Computed values

Calculations on GaAl₄PAs₄ (Imm2) with r2SCAN+D3(BJ) yield a calculated minimum direct band gap of 1.885 eV.